gas-phase dissociative ionization e⁻ + BMe3(thf) → BMe3 + THF⁺ + 2 e⁻, thf: tetrahydrofuran | PBE0-D3(BJ)//ωB97X-D3(BJ) (remark: not checked against measurements) | thermochemical threshold energy at 0 K 9.30 eV
gas-phase dissociative electron attachment e⁻ + MoO2(OiPr) → MoO(OiPr) + O⁻ | CCSD(T)//ωB97X-D3(BJ) (remark: not checked against measurements; some of this molecule's thresholds have a large triples correction) | thermochemical threshold energy at 0 K 5.06 eV
gas-phase ion-pair formation e⁻ + SnCl3(OEt) → SnCl2(OEt)⁺ + Cl⁻ + e⁻ | CCSD(T)//ωB97X-D3(BJ) (remark: not checked against measurements) | thermochemical threshold energy at 0 K 8.27 eV
gas-phase dissociative ionization e⁻ + Ti(vinyl)4 → Ti(vinyl)3⁺ + C2H3 + 2 e⁻ | CCSD(T)//ωB97X-D3(BJ) (remark: not checked against measurements) | thermochemical threshold energy at 0 K 8.85 eV
gas-phase dissociative electron attachment e⁻ + AlCl2(NHtBu) → AlCl(NHtBu) + Cl⁻ | CCSD(T)//ωB97X-D3(BJ) (remark: not checked against measurements) | thermochemical threshold energy at 0 K 1.55 eV
gas-phase dissociative electron attachment e⁻ + MnCp(CO)(PF3) → Mn(CO)(PF3) + Cp⁻ | PBE0-D3(BJ)//ωB97X-D3(BJ) (remark: not checked against measurements; a ground state's spin is unsure) | thermochemical threshold energy at 0 K 1.87 eV
the gas-phase dissociative ionization e⁻ + Zr(SiH3)(NMe2)3 → Zr(SiH3)(NMe2)2⁺ + NMe2 + 2 e⁻ | PBE0-D3(BJ)//ωB97X-D3(BJ) (remark: not checked against measurements) | thermochemical threshold energy at 0 K 9.63 eV
gas-phase dissociative ionization e⁻ + NiH(dmamp) → NiH + dmamp⁺ (rearranged) + 2 e⁻, dmamp: 1-dimethylamino-2-methyl-2-propoxo | B2GP-PLYP-D3(BJ)//ωB97X-D3(BJ) (remark: not checked against measurements; spin-contaminated) | thermochemical threshold energy at 0 K 8.75 eV
gas-phase dissociative ionization e⁻ + Ti(NH2)3(NMe2) → Ti(NH2)3 + NMe2⁺ (rearranged) + 2 e⁻ | CCSD(T)//ωB97X-D3(BJ) (remark: not checked against measurements) | thermochemical threshold energy at 0 K 9.20 eV
gas-phase dissociative electron attachment e⁻ + CrO2(OEt)2 → CrO2(OEt) + OEt⁻ | ωB97M-V//ωB97X-D3(BJ) (remark: not checked against measurements; the double hybrid and the other functionals disagree) | thermochemical threshold energy at 0 K 1.21 eV
gas-phase dissociative ionization e⁻ + SeMe(OtBu) → Se(OtBu) + CH3⁺ + 2 e⁻ | PBE0-D3(BJ)//ωB97X-D3(BJ) (remark: not checked against measurements) | thermochemical threshold energy at 0 K 12.47 eV
gas-phase dissociative electron attachment e⁻ + NbCl4(OtBu) → NbCl4 + OtBu⁻ | r²SCAN-D4//ωB97X-D3(BJ) (remark: not checked against measurements) | thermochemical threshold energy at 0 K 1.76 eV